DFT results

r²SCAN+rVV10 gives HfSiS<sub>3</sub> in P2<sub>1</sub>/m a theoretical density of 4.76 g cm⁻³, a decomposition energy ΔE<sub>d</sub> (compound minus competing phases) of 123 meV atom⁻¹, an atomisation energy per atom of 5.33 eV atom⁻¹ and a density of states at the Fermi level of 0.16 per eV per atom.
DFT-r2SCAN predicts that PaNiC<sub>2</sub> in P4/nmm has a magnetization M of 0.00 μB per atom.
DFT-r2SCAN predicts that EuNb2B6 in P6/mmm has a theoretical density of 7.26 g cm⁻³, a decomposition energy ΔE<sub>d</sub> (compound minus competing phases) of 3 meV atom⁻¹, an atomisation energy per atom of 6.47 eV atom⁻¹ and a density of states at the Fermi level of 0.31 per eV per atom.
r²SCAN+rVV10 predicts that SrAc<sub>2</sub>Te<sub>4</sub> in C2/m has an atomic volume of 43.6 Å3/atom.